We ran DD-RSH-CAM on a Pt dopant on a Pb site in B1 lead sulfide (remark: this method missed its lab check) and found that its highest stable charge is 0.00 e and its lowest stable charge is -2 e.

When interstitial K in orthorhombic ordered Mg0.5Zn0.5O (Pmc2_1, #26) (ordered alloy) is calculated with DD-RSH-CAM (remark: a lower state may be missing; this method missed its lab check), the highest stable charge is 1 e and the lowest stable charge is 0.00 e.